Calculated properties

PET-MAD-S 1.6 (machine-learned potential) gives AuCuSn8 [C222, No. 21] a bulk modulus of 54 GPa.
MACE-MPA-0 (machine-learned potential) gives Fe6CoNiB8 [Pm] a bulk modulus of 250 GPa.